Computed values

| crystal | symmetry | case | method | remark | result |
|---|---|---|---|---|---|
| Ag2In2Se3S | Pc | - | WC | doubtful: the gap is so narrow that the bands may be inverted | electron effective mass m* 0.04 m_e |
| tetragonal Mg2AgGaSe4 (magnesium silver gallium selenide) | I-42m | - | TASK | - | photon energy at which the absorption coefficient reaches 10 μm⁻¹ 3.642 eV; reflectivity at 589 nm 14.56 %; refractive index at 589 nm 2.234; extinction coefficient k at 589 nm 0.000; refractive index at 193 nm 2.369; extinction coefficient k at 193 nm 0.823 |
| rhombohedral KIrF6 (potassium hexafluoroiridate(V)) | R-3m | (11-20)-oriented surface, 7.6 Å film | DFT (PBEsol) | - | E_surf 0.06 J/m² |
| orthorhombic MoNiB2 (molybdenum nickel boride) | Pnma | (001)-oriented surface, 4.5 Å film | HSE06 hybrid DFT | doubtful | electron work function 4.33 eV |
| GdO2 | C2/m | (010) surface, 3.9 Å film | DFT (PBEsol) | - | EA 2.07 eV |
| tetragonal BaLa2PdO5 (barium lanthanum palladium oxide) | P4/mbm | Fe(Pd) defect, 1 in 4 | HSE06 hybrid DFT | - | theoretical largest Eg near the Fermi energy 3.270 eV; theoretical E_LUMO − E_HOMO 3.270 eV; total spin magnetic moment of the cell 4 Bohr magnetons; maximum local spin moment 3.523 Bohr magnetons |
| orthorhombic Cr3PtAu4 intermetallic | Cmmm | - | HSE06 hybrid DFT | not the ground state | average volume per atom 16.9 A^3/atom |
| tetragonal CoNiCu intermetallic | P4/nmm | (100)-oriented surface, 6.2 Å film | DFT (PBEsol) | - | electron work function 4.59 eV |
| hexagonal MoPt3Pd3 intermetallic | P6_3/m | (0001)-oriented surface, 9.0 Å film | DFT (PBEsol) | - | electron work function 5.31 eV |
| tetragonal SrPd4Bi2 intermetallic | I4/mcm | Bi(Pd)^{0} defect, 28-atom cell | r2SCAN meta-GGA | - | average outward breathing displacement of the defect's nearest neighbours 0.102 angstrom; largest displacement of a host atom 0.361 angstrom |
| monoclinic LuO2 (lutetium oxide) | C2/m | Ca(Lu) defect, 1 in 8 | HSE06 hybrid DFT | - | theoretical largest Eg near the Fermi energy 5.515 eV; theoretical E_LUMO − E_HOMO 0.000 eV; total spin magnetic moment of the cell 1 Bohr magnetons; maximum local spin moment 0.139 Bohr magnetons |
| tetragonal Ti6NbMoCo4 intermetallic | I4/mmm | - | DFT (PBEsol) | - | E_form -0.28 eV per atom |